Crystal & Space group & System & Method & Remark & Result \\
\hline
L12 Fe3Pt & Pm-3m & Ni substituting for Fe, 1 in 24 & BEEF-vdW & doubtful & total magnetization of the cell 64.56 Bohr magnetons \\
K2Na2SSe & P4mm, no. 99 & As_S, site fraction 1/4 & DFT (LDA) & - & total magnetization of the cell 0.999 Bohr magnetons \\
BaO8Cl2 & Fddd, no. 70 & H_i⁰, 44-atom simulation cell & WC & - & total magnetization of the cell 1 Bohr magnetons; maximum site-projected spin moment 0.184 Bohr magnetons \\
Hf3ZrS7Se & Pm, no. 6 & V_S⁰ (site 4 of 7), 24-atom simulation cell & r²SCAN+rVV10 & doubtful: the moment doesn't fit the electron count, so bands are partly filled on this k-mesh & total magnetization of the cell 1.605 Bohr magnetons; maximum site-projected spin moment 0.170 Bohr magnetons \\
Li2CaPbCl6 & R3, no. 146 & Ca_Li⁰ (site 2 of 2), 30-atom simulation cell & DFT-PBEsol & - & total magnetization of the cell 1 Bohr magnetons; maximum site-projected spin moment 0.311 Bohr magnetons \\
RbNaMg2P2 & P4mm & neutral Na vacancy, 24-atom cell & r²SCAN+D3(BJ)-ATM & doubtful: the moment doesn't fit the electron count, so bands are partly filled on this k-mesh & total magnetization of the cell 0.823 Bohr magnetons; maximum site-projected spin moment 0.102 Bohr magnetons \\
Ga2S3 & I41md & Ge substituting for Ga, 1 in 16 & DFT (LDA) & - & total magnetization of the cell 0.999 Bohr magnetons; maximum site-projected spin moment 0.141 Bohr magnetons \\
CsSr2Nb3O10 & P4/mmm, no. 123 & Ir_Nb (6-fold site), site fraction 1/6 & PBEsol+SOC & doubtful: the moment doesn't fit the electron count, so bands are partly filled on this k-mesh & total magnetization of the cell 1.746 Bohr magnetons; maximum site-projected spin moment 0.848 Bohr magnetons; magnitude of the largest atomic orbital magnetic moment 0.083 Bohr magnetons \\
TaVO5 & Pnma, no. 62 & Pb_V, site fraction 1/4 & DFT-r2SCAN & - & total magnetization of the cell 1 Bohr magnetons; maximum site-projected spin moment 0.678 Bohr magnetons \\
LiMgBN2 & I-4m2, no. 119 & V_Mg⁰, 45-atom simulation cell & DFT (LDA) & doubtful & total magnetization of the cell 0.282 Bohr magnetons; maximum site-projected spin moment 0.026 Bohr magnetons \\
ordered ZrI2.5Cl0.5 & Amm2, no. 38 & Te_I (site 2 of 3), 5% Te-doped & v2-sregTM & doubtful & total magnetization of the cell 0.086 Bohr magnetons; maximum site-projected spin moment 0.001 Bohr magnetons \\
scheelite-type potassium tetraoxorhenate(VII) & - & V_Re⁰, 24-atom simulation cell & LDA+SOC & - & total magnetization of the cell 2.999 Bohr magnetons; maximum site-projected spin moment 0.646 Bohr magnetons; magnitude of the largest atomic orbital magnetic moment 0.007 Bohr magnetons \\